DFT results

G0W0@r2SCAN, with r2SCAN's spin-orbit correction predicts that PbMg2O4 (Fd-3m) (light: lamp, lifetime: 1, gap: G0W0, bands: semilocal) has a calculated absorber band gap in the cell of 2.66 eV.
HSE06, with r2SCAN's spin-orbit correction gives ordered Mg₀.₅Cd₀.₅GeP₂ (P222₁) a calculated absorber band gap in the cell of 2.04 eV.
HSE06, with r2SCAN's spin-orbit correction gives CdGeN₂ (I4̄2d) (light: 520, lifetime: 1, gap: HSE06, bands: semilocal, hole mobility: 8) (remark: with an input set by hand) a calculated absorber band gap in the cell of 2.07 eV.
HSE06, with r2SCAN's spin-orbit correction gives Rb₇K₂Pt₂C₄I₅ (C2/m) (light: sun, lifetime: 1, gap: HSE06, bands: semilocal, hole mobility: 1) (remark: with an input set by hand) a calculated absorber band gap in the cell of 1.55 eV.